Computed values

compound & space group & method & net spin moment [μB/atom] \\
\hline
alpha-sodium manganese dioxide & C2/m, monoclinic & r2SCAN+U & 0.00 \\
zinc thioaluminate & R3m, rhombohedral & r2SCAN+rVV10 & 0.00 \\
RbNa(BF4)2 & P-3 & DFT (r2SCAN) & 0.00 \\
PZT 25/75 & I4mm, tetragonal & hybrid DFT (HSE06) & 0.00 \\